Calculated properties

| Crystal | Space group | Case | Functional | Remark | Result |
|---|---|---|---|---|---|
| alpha-quartz germanium(IV) oxide | P3121, no. 152 | N–N complex (N_O–N_O), charge -1, spin 1/2, about C1 symmetry, nucleus: O with 2 Ge at 1.73 to 1.77 Å, 2.91 Å from the atom with the most spin | r²SCAN on HSE06 geometries | this charge is never the stable one | ¹⁷O quadrupole coupling constant -7.50 MHz; local spin population from Voronoi analysis 0.017 electrons |
| monoclinic hafnium(IV) oxide | - | Nb–Sr complex (Nb_Hf–Sr_Hf), charge -2, spin 1/2, about C1 symmetry, nucleus: O with 1 Nb at 2.04 Å and 2 Hf at 2.06 to 2.12 Å, 2.04 Å from the atom with the most spin | HSE | the sign means little, as η is near 1 | ¹⁷O quadrupole coupling constant 1.77 MHz; asymmetry of the EFG tensor 0.92 |
| monoclinic gallium sesquioxide | - | Fe–Li complex (Fe_Ga–Li_Ga), charge -2, spin 5/2, on the Ga site with 6 O at a mean 2.00 Å and the Ga site with 6 O at a mean 2.00 Å, about C1 symmetry, nucleus: O with 3 Ga at 1.85 to 2.11 Å and 1 Fe at 2.08 Å, 2.08 Å from the atom with the most spin | r²SCAN on HSE06 geometries | - | ¹⁷O quadrupole coupling constant -2.89 MHz; local spin population from Voronoi analysis 0.088 electrons |
| hafnon (hafnium(IV) silicate) | - | B–N complex (B_Si–N_O), charge +3, spin 1/2, about C1 symmetry, nucleus: O with 1 B at 1.41 Å and 2 Hf at 2.13 to 2.34 Å, 2.58 Å from the atom with the most spin | r²SCAN on HSE06 geometries | - | ¹⁷O quadrupole coupling constant -4.30 MHz; local spin population from Voronoi analysis 0.013 electrons |
| anatase TiO2 | I41/amd | Al on Ti's site next to N on O's site, charge +1, spin 1/2, about Cs symmetry, nucleus: O with 1 N at 1.33 Å and 2 Ti at 2.02 to 2.16 Å, 1.33 Å from the atom with the most spin | r²SCAN on HSE06 geometries | - | ¹⁷O quadrupole coupling constant -9.83 MHz; local spin population from Voronoi analysis 0.286 electrons |
| h-BN | P63/mmc | O on N's site next to a vacancy of B, at the measured lattice, charge 0, spin 1, about C2v symmetry, nucleus: O with 2 B at 1.38 Å, part of the defect, 2.76 Å from the atom with the most spin | r²SCAN on HSE06 geometries | - | ¹⁷O quadrupole coupling constant -4.93 MHz; local spin population from Voronoi analysis 0.049 electrons |
| monoclinic zirconium(IV) oxide | - | substitutional Pb impurity at the Zr site, charge -1, spin 1/2, about C1 symmetry, nucleus: O with 2 Zr at 2.03 to 2.06 Å and 1 Pb at 2.30 Å, 2.3 Å from the atom with the most spin | HSE | this charge is never the stable one; the sign means little, as η is near 1 | ¹⁷O quadrupole coupling constant 1.10 MHz; asymmetry of the EFG tensor 0.93 |
| cubic Y2O3 | Ia-3 | N on O's site next to Si on Y's site, charge -1, spin 1/2, on the Y site with 6 O at a mean 2.28 Å, about C1 symmetry, nucleus: O with 4 Y at 2.21 to 2.30 Å, 4.17 Å from the atom with the most spin | PBEsol on HSE06 geometries | this charge is never the stable one; the sign means little, as η is near 1 | ¹⁷O quadrupole coupling constant 0.83 MHz |